clean Si(100)-p(2×2) with buckled dimers, surface Si atom (bonded to 3 Si, and to Cl of the adsorbate; 0.4 Å below the adsorbate-free surface's top heavy atom) beside reacted MoO2Cl2 (split into ClMoO2 (on Si) and Cl (on Si)), areal coverage of 0.85 per square nanometer; r2SCAN+rVV10 (remark: other products may be lower); minimum bond distance r_min(Si–Si) 2.32 angstrom; Si-Si bond length (max) 2.40 angstrom; Si–Cl bond length to the adsorbate 2.08 angstrom